r²SCAN+rVV10 run on clean Mo(110) surface, surface Mo atom (bonded to 10 Mo, and to 2 Si of the adsorbate; 0.1 Å above the adsorbate-free surface's top heavy atom) beside intact adsorbed Si2H6, adsorbed at an areal density of 0.89/nm² (remark: partly dissociated, with a bond stretched by over 18%; at best metastable, as a reacted form is lower) finished: shortest Mo-Mo bond distance = 2.70 Å, longest Mo–Mo bond length = 3.18 Å, closest Mo–Si contact distance to the adsorbate = 2.51 Å, Mo-Si bond length to adsorbate (max) = 2.56 Å